Task: estimate the r2SCAN meta-GGA result for InAlP2:Ge (P-4m2, 12.5% of In sites, [Ge] = 1.4×10²¹ cm⁻³) (ordered alloy, neutral dopants in a periodic supercell, undoped r2SCAN lattice parameters, without SOC) (remark: not checked against measurements).
Answer: calculated majority-channel Ge s gap-level centroid, E − E_VBM 1.66 eV, calculated minimum energy of the majority-spin Ge s impurity band in the band gap, measured from the valence-band edge 1.35 eV, calculated top of the spin-majority Ge s states within the gap relative to the valence band maximum 1.82 eV, occupation of the majority-spin Ge s level in the band gap 87 % and localisation on Ge of the majority-spin Ge s defect level in the gap 28 %